Simulation summary

Q: What does GGA-PBE give for a sheet of ordered In0.75Ga0.25S (remark: doubtful: it includes the strain energy of another functional's geometry)?
A: The energy of mixing from GaS and InS as such sheets is 16.33 meV/atom.